{"formula": "free-standing (101) slab of polar orthorhombic (Pca21) ZrO₂ with 8 cation layers", "case": "polar axis ∥ c, biaxial strain ε = +3%, 1 × (OH⁻ on the +P face, H⁺ on the −P face) added per 39 Å² surface cell", "xc": "r2SCAN+rVV10", "remark": "not checked against measurements", "in-plane stress along the 5.21 Å cell edge in the bulk crystal at the same strain (tensile positive) [GPa]": 11.00, "in-plane stress σ orthogonal to the 5.21 Å cell vector (bulk reference at the same strain, + tensile, − compressive) [GPa]": 6.55, "magnitude of σ_xy in the identically strained bulk (x along the 5.21 Å cell edge, y in-plane) [GPa]": 0.04, "surface stress along the 5.21 Å cell edge (tensile positive) [N/m]": -2.03, "surface stress τ transverse to the 5.21 Å unit-cell edge (τ > 0 tensile) [N/m]": 2.57, "magnitude of the surface shear stress along the 5.21 Å cell edge [N/m]": 0.46}
{"formula": "YAG (Y3Al5O12)", "sg": "Ia-3d", "case": "B on Y's site", "xc": "DFT-HSE06", "remark": "the host's gap may be too narrow", "(+/0) donor level above the valence band [eV]": 1.05, "(+/0) donor level below the conduction band [eV]": 5.24}
{"formula": "a-Si₃N₄ with 4.3 NH₂/nm² and 4.3 NH/nm²", "case": "reaction [C6H5S]* + MoO2Cl2 → Cl* + [C6H5S]MoO2Cl at a full inhibitor layer of benzenethiol (bound by PhSH + NH2* → C6H5S* + NH3; 3.4 per nm²), surface cell area 1.16 nm²", "xc": "r2SCAN+rVV10", "remark": "one patch of a glass that a learned potential made; the slab has a lower form", "Bader net atomic charge of the reacting Si at the saddle point [e]": 3.00, "Bader net atomic charge of the reacting S at the saddle point [e]": -0.48, "Bader net atomic charge of the reacting Mo at the saddle point [e]": 2.40, "Bader net atomic charge of the reacting Cl at the saddle point [e]": -0.61}
{"formula": "elemental rhodium", "sg": "Fm3̄m", "case": "Cᵢ", "xc": "RPBE + defect scattering theory", "dρ_0/dc (c → 0) [μΩ cm per at.%]": 1.66}
{"formula": "reaction Ni(PF3)4(g) + 2 Al(CH3)2Cl(g) + 3/2 H2(g) → NiAl(s) + Al(CH3)Cl2(g) + 4 PF3(g) + 3 CH4(g)", "xc": "RPBE//rev-vdW-DF2", "remark": "this method missed its lab check, putting depositions too far uphill", "electronic energy change of the reaction, ΔE [eV]": -1.74, "free energy change of the reaction at 200 °C, 1 bar of each gas [eV]": -3.96, "free energy change of the reaction at 300 °C, 1 bar of each gas [eV]": -4.41, "free energy change of the reaction at 400 °C, 1 bar of each gas [eV]": -4.85}
{"formula": "reaction dmap* + N2H4* → Hdmap* + NH2NH* on Ni(111)", "case": "Hdmap: 1-dimethylamino-2-propanol, dmap: 1-dimethylamino-2-propoxide", "xc": "RPBE//rev-vdW-DF2", "remark": "the saddle is only one stage's, and another may be higher; DFT didn't follow the whole path", "reaction barrier referenced to the separately adsorbed reactants [eV]": 0.74}
{"formula": "gaseous tris(dimethylamino)phosphine (P(NMe2)3)", "case": "N atom (bonded to 2 C and P; one of 3 alike), isolated-molecule calculation", "xc": "r2SCAN on r2SCAN+rVV10 geometries", "ground-state q_Bader(N) [e]": -1.52, "Q_Bader of N (final state, incl. core-hole charge) [e]": -1.32}
{"formula": "amorphous indium gallium zinc oxide with an atomic ratio of In:Ga:Zn = 10:1:1", "case": "O atom (bonded to 3 In and 1 Zn; 3.07 Å from the defect) at interstitial H (charge -1; as a hydroxyl; nearest metals In at 2.6 Å, Ga at 2.7 Å, In at 2.7 Å, In at 3.1 Å and Zn at 3.2 Å)", "xc": "DFT-r2SCAN", "remark": "not checked against measurements; a learned potential made the glass; metals trap two of the electrons, and in HSE06 such forms are almost never as stable as charge +1; includes a lasting rearrangement of the glass; without the cell's charged background, about 0.2 eV higher per unit of positive charge; with the core hole its sign may differ", "initial-state O 1s binding energy relative to the average for oxygen in the defect-free film [eV]": 0.38, "defect-induced initial-state shift in the O 1s binding energy of the same atom [eV]": -0.15}
{"formula": "O-deficient, Co-doped monoclinic ZrO₂ (P21/c), 9.38% of cation sites holding Co and 4.69% of O sites empty for charge neutrality", "case": "0 GPa, Zr₂₉Co₃O₆₁ quasirandom supercell, single configuration", "xc": "r2SCAN+rVV10", "angle between the a and c axes of the monoclinic cell (β) [°]": 99.0, "volume per cation [Å3]": 34.74, "net spin moment per supercell from a spin-parallel start [μ_B]": 9}
{"formula": "adsorbate-free monoclinic WO₃(001) surface", "case": "ordered monolayer of the phosphonic acid C8H19O3P (R-PO(OH)2 → RPO3H* + H*, R = octyl, H* on a surface anion)", "xc": "optB88-vdW on rev-vdW-DF2 geometries", "remark": "this kind of calculation missed its lab check; at one density or more, protons moved, so the layer isn't quite the equation's product", "coverage Γ with the lowest energy per adsorbed molecule (1.84 or 3.69) [molecules/nm²]": 1.84}
{"formula": "α-aluminum(III) oxide", "sg": "R3̄c", "case": "Vac_Al-Hᵢ pair, charge -2, C1 symmetry, local vibrational mode: the 2nd highest of 3, a bend or wag of H across its bond to O", "xc": "PBEsol at r2SCAN's lattice", "harmonic vibrational frequency [1/cm]": 1037}
{"formula": "antipolar orthorhombic (Pbca) Hf₀.₅Zr₀.₅O₂ where Sn occupies 6.25% of the cation sites and uncompensated vacancies occupy 1.56% of the O sites", "case": "0 GPa, Hf₁₅Zr₁₅Sn₂O₆₃ quasirandom supercell, single configuration", "xc": "DFT-PBEsol", "remark": "not checked against measurements", "energy relative to the polar orthorhombic Pca2_1 phase [meV per formula unit]": -8.1}